## Cu1 Ga1 La1 (#44)
DFT-PBEsol results
ρ(300 K): 64.5 μΩ·cm

## Al4 Ni1 Pd1 Y2 (#38)
DFT-r2SCAN results
ρ(300 K): 24.6 μΩ·cm

## Co1 Ga3 La1 (#107)
DFT-r2SCAN results
ρ(300 K): 48.4 μΩ·cm

## Nb4ZnSnC2 (P-6m2)
DFT-PBEsol results
ρ(300 K): 37.6 μΩ·cm

## TaH (Cccm)
DFT-r2SCAN results
ρ(300 K): 8.5 μΩ·cm

## In1 Mg5 Pd1 (#123)
DFT-r2SCAN results
ρ(300 K): 7.2 μΩ·cm

## V6CuNi (Pm-3)
DFT-r2SCAN results
remark: doubtful
ρ(300 K): 153.1 μΩ·cm

## Nb1 Ta5 Ti2 (#139)
DFT-PBEsol results
ρ(300 K): 35.3 μΩ·cm

## Mo1 Nb4 Ta1 (#164)
DFT-r2SCAN results
ρ(300 K): 20.7 μΩ·cm

## Ag2 Mg1 (#15)
DFT-PBEsol results
ρ(300 K): 4.2 μΩ·cm

## Lu4NO3 (Pm-3m)
DFT-PBEsol results
ρ(300 K): 15.6 μΩ·cm

## Ta1 Ti1 W1 (#38)
DFT-PBEsol results
ρ(300 K): 23.8 μΩ·cm

## N2 Ta3 (#167)
DFT-PBEsol results
ρ(300 K): 40.0 μΩ·cm

## Ag2 Au2 Sb1 Sn1 (#160)
DFT-r2SCAN results
ρ(300 K): 27.7 μΩ·cm

## Ag1 La1 Zn2 (#160)
DFT-PBEsol results
ρ(300 K): 57.9 μΩ·cm

## Ca2 Ir1 N2 Pt1 (#47)
DFT-PBEsol results
remark: doubtful
ρ(300 K): 5.0 μΩ·cm